atomic O adsorbed on clean Cu(100), at an adsorbate coverage of 0.99 per square nanometre by r²SCAN+rVV10 → shortest bond from adsorbate O to surface Cu 1.96 Å